DFT results

[TASK] oxygen vacancy near the a-SiO2/a-InGaZnO4 interface, z = 4.3 Å into a-SiO2 (z = 0 at interface 2), bonding neighbors: 2 Si (remark: one site in one model; includes a wider rearrangement of the stack; not converged with the cell's size; the same calculation in HSE06 missed its lab check): +2/0 CTL referenced to the VBM of amorphous InGaZnO4 = 2.03 eV
[HSE06] O vacancy with extra NH, near the a-Al2O3/a-InGaZnO4 interface, in the amorphous InGaZnO4, 1.5 Å away from interface 1 (remark: one site in one model; the glass itself may hold the carrier; this method missed its lab check): +2/0 CTL referenced to the VBM of amorphous InGaZnO4 = 2.03 eV